DFT results

## W diffusion along the coincidence interface between Mo (110) and the Ta-terminated (0001) face of WC-type TaN, matched at 15:14 surface cells, rotated by 0.4°, TaN strained by 1.4% and -0.7%
DFT-PBEsol results
remark: the same calculation in r2SCAN missed its lab check; an idealized interface
E_m of the substitutional W–Mo vacancy pair along [1̄11]: 1.75 eV
E_m of the substitutional W–Mo vacancy pair along [11̄2]: 1.43 eV